PtPd4Mn [C2/m, monoclinic] (+3% (001) biaxial strain) was studied in mTASK, where its net moment equals 0.00 μB per atom. Pd4RuFe5 [Cmmm, orthorhombic] was studied in r2SCAN, where its net moment equals 1.72 μB per atom. Co6Mn5Si [Immm, orthorhombic] (+4.5% (001) biaxial strain) was studied in PBEsol, where its net moment equals 1.76 μB per atom. Ni2Pd2Co4Fe11Mn [I4mm, tetragonal] was studied in r2SCAN, where its net moment equals 2.26 μB per atom. Within PBEsol, AgNiPd6 [P4/mmm, tetragonal] (remark: doubtful) is found to have a net moment of 0.16 μB per atom. Within PBEsol, CaCuO2 [Pmmn] is found to have a net moment of 0.25 μB per atom. Within rSCAN, Fe6GaGe [P4/mmm] (+1.5% biaxial strain in the (001) plane) is found to have a net moment of 1.86 μB per atom. Within PBEsol, Co2Ni3Mn [Amm2, orthorhombic] is found to have a net moment of 1.16 μB per atom. ordered Hf0.25Zr0.75CoPdIn [P-43m, cubic] was studied in r2SCAN, where its net moment equals 0.44 μB per atom. Within HSE06, monoclinic Co2Na2TeO6 is found to have a net moment of 0.55 μB per atom. Within HSE12s, Co2NiAg [P21/m] (remark: doubtful: the run may have ended in a false, metastable or unconverged electronic or spin state) is found to have a net moment of 1.32 μB per atom. Within PBEsol, GdCdGa [P63/mmc] is found to have a net moment of 2.47 μB per atom. NiFe7 [I4/mmm, tetragonal] was studied in PBEsol+SOC, where its net moment equals 2.17 μB per atom. Within r2SCAN, Cu2Ni2IrCo [C2/m, monoclinic] is found to have a net moment of 0.59 μB per atom. Within HISS, CrCdSi4O10 [P4/ncc, tetragonal] (using the MgCrSi4O10 cell parameters) is found to have a net moment of 0.25 μB per atom. Ru4Co5Ni [P-6m2] was studied in r2SCAN, where its net moment equals 0.96 μB per atom. Within AM05, Ni2Co3Mo3 [Pmm2, orthorhombic] (using the Mo3Co3Pt2 cell parameters) is found to have a net moment of 0.54 μB per atom. HfTi2CrN4 [Cmmm, orthorhombic] was studied in r2SCAN+rVV10, where its net moment equals 0.21 μB per atom. Within r2SCAN, CuVF6 [R-3] (on the lattice of CrVF6) is found to have a net moment of 0.00 μB per atom. Ru2FeCrTa2 [C2/m, monoclinic] (under uniaxial strain of +3% in the [100] direction) was studied in r2SCAN (remark: doubtful), where its net moment equals 0.13 μB per atom. Al5CoMn4 [P4/mmm, tetragonal] was studied in WC, where its net moment equals 0.93 μB per atom. Within WC, Sn2Mn2Y [I4/mmm, tetragonal] (remark: not the ground state) is found to have a net moment of 1.45 μB per atom. BiNiO4 [I41md, tetragonal] was studied in r2SCAN, where its net moment equals 0.17 μB per atom. Within HSE06, NpCl3 (neptunium(III) chloride) [P63/m, hexagonal] ([0001] axis strained by +1.5%, remaining dimensions unchanged) is found to have a net moment of 1.00 μB per atom.